First-principles data

Ta2N in P-31m, interstitial Ar diffusion, in the slowest direction, along [001] | RPBE + harmonic transition-state theory on rescaled r2SCAN geometries and vibrations (remark: not checked against measurements; the lowest interstitial has a host atom off its site, which may take a high barrier to reach; in the undisturbed crystal it would dissolve less, bind to vacancies more strongly and perhaps move faster; the small cell strains the saddle, raising its energy; most of the impurity would be trapped at vacancies, so a measured diffusivity would be lower) | log10 of the diffusion coefficient in m²/s at 100 °C -22.9 | log10 of the diffusion coefficient in m²/s at 400 °C -15.8 | log10 of the diffusion coefficient in m²/s at 800 °C -12.5 | apparent activation energy of the diffusion coefficient at 400 °C 1.18 eV | log10 of the diffusion pre-exponential factor D_0 (m²/s) at 400 °C -7.0